Computed values

compound  symmetry  experiment  method  lattice parameter a [angstrom]  cell parameter along the c axis [angstrom]
GeBiSbTe₄  R3m, No. 160  -  rev-vdW-DF2  4.320  41.36
alpha-quartz GeO2  P3221  a = 4.986, c = 5.647 Å (hexagonal)  GGA-PBE  5.086  5.787